Computed values

| compound | space group | functional | remark | result |
|---|---|---|---|---|
| CsCdF3 | P63/mmc | r2SCAN meta-GGA | without LO-TO splitting | maximum zone-center phonon frequency (no LO-TO splitting) 390 cm⁻¹ |
| 211 MAX phase Ta2AlC | - | phonons alone in PBEsol, at 300 K | - | electron MFP at room temperature 10.8 nm |
| Cs2NaLaBr6 | I4/m | r2SCAN+rVV10 | - | calculated smallest valence-to-conduction band separation at the same k-point 4.60 eV |
| NaBaBi | P-62m | r2SCAN+rVV10 | - | frequency of the highest optical mode at q = 0 neglecting LO–TO splitting 173 cm⁻¹; ν (strongest IR line) 78 cm⁻¹; strength of the most intense infrared absorption line normalised to the summed strength of all lines 34 %; integrated intensity of the strongest infrared band 133 km/mol per formula unit; total IR intensity per unit volume 3.60 km/mol per Å³ |
| Ag3Sn | Pm-3m | DFT (PBEsol) | - | logarithmically averaged phonon energy ħω_log 9.2 meV; λ⟨ω²⟩ 42 meV² |
| Ca3N2 | C2/m | r2SCAN, averaged at 300 K | - | avg. mh* 1.88 mₑ |
| NaGe2N3 | Cmc21 | r2SCAN meta-GGA | - | magnetic moment 0.00 Bohr magnetons per atom |
| KNaTe | Pnma | r2SCAN, of the electrons alone, at long wavelengths | - | birefringence δ 0.010; real part of the refractive index 2.000 |
| LaZnSbO | P4/nmm | HSE06 hybrid DFT | - | calculated smallest valence-to-conduction band separation at the same k-point 0.57 eV |
| TmIr4Al | I4/mmm | a learned potential, on a structure that the potential relaxed and DFT didn't | - | mean atomic volume of the structure optimised with a machine-learned potential and not with DFT 15.07 Å³ per atom; E_f (MLIP energy and geometry, not DFT-relaxed) -0.635 eV atom⁻¹; energy relative to competing phases from a machine-learning potential, on a geometry optimized with the potential but not with DFT 114 meV atom⁻¹ |
| Ag2TeS3 | Cc | r2SCAN, of the electrons alone, at long wavelengths | - | birefringence δ 0.206; real part of the refractive index 2.992 |
| SrZnGe | P63/mmc | DFT (PBEsol) | - | room-temperature resistivity 94.6 uOhm cm |